Simulation summary

Q: What does DD-r2SCAN give for a F-for-O substitution in alpha-alumina (R-3c, rhombohedral) (N↑ − N↓ equivalent to 0 μB at q = +1 and 1 μB at q = 0) (remark: one charge is never the lowest (negative U); from an extrapolated curve; such barriers missed their lab check, and real ones can be far lower)?
A: The electron capture barrier Eb (classical, CCD, initial charge state q = +1) is 0.27 eV and the nonradiative electron capture barrier in the Marcus approximation, charge state +1 before capture is 0.28 eV.

Task: estimate the r²SCAN result for a C-for-O substitution adjacent to the O vacancy in monoclinic hafnium oxide (P2₁/c, monoclinic) (4-fold Hf-coordinated O site (mean distance 2.20 Å) and 3-fold Hf-coordinated O site (mean distance 2.08 Å), total magnetic moment 1 μB for q = +1 and 0 μB for q = 0) (remark: one charge is never the lowest (negative U); the host also self-traps holes; such barriers missed their lab check, and real ones can be far lower).
Answer: hole capture barrier Eb (classical, CCD, initial charge state q = 0) 0.15 eV and Marcus hole-capture barrier, q = 0 0.11 eV

Q: What does DD-r2SCAN give for C on O's site next to a vacancy of O in beta-Ga2O3 (C2/m) (on the O site with 3 Ga neighbours at a mean 1.91 Å and the O site with 4 Ga neighbours at a mean 2.01 Å, net spin 1 μB at charge -1 and 0 μB at charge -2, in a metastable form at charge -2) (remark: one charge is never the lowest (negative U); such barriers missed their lab check, and real ones can be far lower)?
A: The electron capture barrier Eb (classical, CCD, initial charge state q = -1) is 0.03 eV and the nonradiative electron capture barrier in the Marcus approximation, charge state -1 before capture is 0.03 eV.

Task: estimate the HSE06 result for W in an interstitial position in ZB gallium arsenide (N↑ − N↓ equivalent to 2 μB at q = +2 and 1 μB at q = +1) (remark: from an extrapolated curve; such barriers missed their lab check, and real ones can be far lower).
Answer: electron capture barrier Eb (classical, CCD, initial charge state q = +2) 0.71 eV and hole capture barrier Eb (classical, CCD, initial charge state q = +1) 0.15 eV

Task: estimate the DD-r2SCAN result for Ni on Zr's site in monoclinic ZrO2 (P21/c) (net spin 2 μB at charge +2 and 1 μB at charge +1, in a metastable form at charge +2) (remark: the same atoms are lower as another defect; the host also self-traps holes; from an extrapolated curve; such barriers missed their lab check, and real ones can be far lower).
Answer: hole capture barrier Eb (classical, CCD, initial charge state q = +1) 0.04 eV and Marcus hole-capture barrier, q = +1 0.05 eV

Task: estimate the DD-r2SCAN result for the P vacancy in zinc-blende gallium phosphide (F-43m, cubic) (N↑ − N↓ equivalent to 0 μB at q = +1 and 1 μB at q = 0) (remark: one charge is never the lowest (negative U); from an extrapolated curve; such barriers missed their lab check, and real ones can be far lower).
Answer: hole capture barrier Eb (classical, CCD, initial charge state q = 0) 0.47 eV

Q: What does DD-r2SCAN give for a Sc-for-Ce substitution in ceria (CeO₂) (Fm-3m, cubic) (N↑ − N↓ equivalent to 2 μB at q = +1 and 1 μB at q = 0) (remark: the same atoms are lower as another defect; the carrier changes its orbital on the way; from an extrapolated curve; such barriers missed their lab check, and real ones can be far lower)?
A: The electron capture barrier Eb (classical, CCD, initial charge state q = +1) is 0.41 eV, the nonradiative electron capture barrier in the Marcus approximation, charge state +1 before capture is 0.59 eV, the hole capture barrier Eb (classical, CCD, initial charge state q = 0) is 0.00 eV and the Marcus hole-capture barrier, q = 0 is 0.02 eV.

Task: estimate the HISS result for a Sb-for-Hf substitution in ordered Hf₀.₅Zr₀.₅O₂ (Pc, monoclinic) (total magnetization (μB): 1 for q = -2, 0 for q = -3, metastable minimum for q = -2) (remark: one charge is never the lowest (negative U); the same atoms are lower as another defect; such barriers missed their lab check, and real ones can be far lower).
Answer: electron capture barrier Eb (classical, CCD, initial charge state q = -2) 0.00 eV and nonradiative electron capture barrier in the Marcus approximation, charge state -2 before capture 0.01 eV

Q: What does HISS give for a Tc-for-Ti substitution in rutile (titanium dioxide) (N↑ − N↓ equivalent to 2 μB at q = -1 and 3 μB at q = -2) (remark: a lower electronic state was found; depends on the cell's size; from an extrapolated curve; such barriers missed their lab check, and real ones can be far lower)?
A: The electron capture barrier Eb (classical, CCD, initial charge state q = -1) is 0.02 eV and the nonradiative electron capture barrier in the Marcus approximation, charge state -1 before capture is 0.02 eV.

Q: What does DD-r2SCAN give for an O-on-N antisite defect in disilicon dinitride oxide (Cmc2₁, orthorhombic) (N↑ − N↓ equivalent to 0 μB at q = +1 and 1 μB at q = 0) (remark: one charge is never the lowest (negative U); one vibration describes it poorly; such barriers missed their lab check, and real ones can be far lower)?
A: The hole capture barrier Eb (classical, CCD, initial charge state q = 0) is 1.76 eV.

Task: estimate the HSE06 result for a C-on-Si antisite defect adjacent to the Si vacancy in 4H-silicon carbide (hexagonal and quasi-cubic Si sites, net spin 0 μB at charge 0 and 1 μB at charge -1, metastable configuration at charge -1) (remark: the spin is unsure; may be a broken-symmetry spin state; from an extrapolated curve; such barriers missed their lab check, and real ones can be far lower).
Answer: hole capture barrier Eb (classical, CCD, initial charge state q = -1) 1.37 eV

Q: What does r²SCAN give for C on a lattice site adjacent to Na in an interstitial position in silicon-I (N↑ − N↓ equivalent to 1 μB at q = 0 and 0 μB at q = -1) (remark: one charge is never the lowest (negative U); the pair isn't bound at some charges; such barriers missed their lab check, and real ones can be far lower)?
A: The electron capture barrier Eb (classical, CCD, initial charge state q = 0) is 0.02 eV, the nonradiative electron capture barrier in the Marcus approximation, charge state 0 before capture is 0.01 eV and the Marcus hole-capture barrier, q = -1 is 0.19 eV.